According to PBEsol on HSE06 geometries, a B–Sn defect pair (BC–SnC) in cubic diamond (carbon) (charge 0, spin 1/2, about C3v symmetry, nucleus: B with 3 C at 1.54 Å and 1 Sn at 1.94 Å, part of the defect and with the most spin) has an a_iso(¹¹B) of 66.7 MHz, an A_dip(¹¹B) (A∥ = A_iso + 2A_dip) of 27.0 MHz, a ¹¹B quadrupolar coupling constant C_Q of 1.93 MHz and a Voronoi atomic spin population ρ of 0.319 electrons.
According to PBEsol on HSE06 geometries, Ni on B's site in BN (space group F-43m) (charge -1, spin 1, about Cs symmetry, nucleus: B with 4 N at 1.51 to 1.59 Å, 2.59 Å from the atom with the most spin, mean of 2 alike) has an a_iso(¹¹B) of -1.54 MHz, an A_dip(¹¹B) (A∥ = A_iso + 2A_dip) of 1.07 MHz, a ¹¹B quadrupolar coupling constant C_Q of -0.52 MHz and a Voronoi atomic spin population ρ of 0.006 electrons.